Crystal  System  Functional  Remark  Isotropic ¹H hyperfine coupling [MHz]  Principal ¹H hyperfine value (smallest in size) [MHz]  Principal ¹H hyperfine value (middle in size) [MHz]  Principal ¹H hyperfine value (largest in size) [MHz]
non-crystalline Ga₂O₃  H atom (neighbours Ga at 1.56 Å (which has 2 O); nearest O at 2.41 and 2.59 Å) at an O vacancy with one H 2.1 Å away (charge 0; as H on metal; the missing O was bonded to 3 Ga; the metals nearest to the vacant site are Ga at 1.1 Å, Ga at 1.8 Å, Ga at 3.0 Å, Ga at 3.5 Å and Ga at 3.7 Å)  r2SCAN  not checked against measurements; a learned potential made the glass; this form is never the stable one in HSE06  319  316  319  321
amorphous phase of InGaZnO₄ (3 K/ps quench)  H atom (neighbours Zn at 1.57 Å (which has 3 O), Zn at 1.80 Å (3 O); nearest O at 2.19 and 2.84 Å) at an O vacancy holding one H (charge 0; as H on metal; the missing O was bonded to 2 In and 1 Zn; nearest metals In at 1.9 Å, In at 2.1 Å, Zn at 2.1 Å, Ga at 3.3 Å and Zn at 3.4 Å)  LAK on r²SCAN geometries  not checked against measurements; a learned potential made the glass; it may ionize in a larger cell; this form is never the stable one in HSE06  76.9  72.4  73.1  85.3